First-principles data

Compound & Symmetry & Functional & Result \\
\hline
C$_{10}$H$_{10}$N$_{2}$O & P$\bar{1}$ & r2SCAN+rVV10 & field gradient Vzz (O) -13.6 ×10²¹ V/m²; field gradient's asymmetry (O) 0.43; quadrupole coupling size (O) 8.44 MHz; highest NQR line (O) 2.45 MHz \\
CaZnSn & P6$_{3}$/mmc & r2SCAN & field gradient Vzz (Ca) 0.14 ×10²¹ V/m²; field gradient's asymmetry (Ca) 0.00; quadrupole coupling size (Ca) 0.142 MHz; highest NQR line (Ca) 0.030 MHz; field gradient Vzz (Zn) 9.54 ×10²¹ V/m²; field gradient's asymmetry (Zn) 0.00 \\
Cd(NH$_{2}$)I & Pmma & r2SCAN+rVV10 & field gradient Vzz (Cd) -32.2 ×10²¹ V/m²; field gradient's asymmetry (Cd) 0.06; field gradient Vzz (N) 3.30 ×10²¹ V/m²; field gradient's asymmetry (N) 0.75; quadrupole coupling size (N) 1.63 MHz; highest NQR line (N) 1.53 MHz \\
ordered Ba$_{0.5}$Ca$_{0.5}$PdGa & P$\bar{3}$m1 & r2SCAN & field gradient Vzz (Ga) 11.9 ×10²¹ V/m²; field gradient's asymmetry (Ga) 0.00; quadrupole coupling size (Ga) 49.3 MHz; highest NQR line (Ga) 24.6 MHz \\